Formula  Theory  Formation energy with respect to the atom in crystalline silicon [eV]
S migration along Si³⁺–O–Si⁴⁺ in model C of the Si(110)/SiO2 interface (across site 12, Si–O–Si bond angle 136°)  HSE06 (VASP, on relaxed structures)  2.88